Compound & Space group & Method & Remark & Enthalpy of formation [eV per atom] \\
\hline
CdAg$_2$GeO$_4$ & No. 164 & PBE+D3 & doubtful: it includes the strain energy of another functional's geometry & -0.70 \\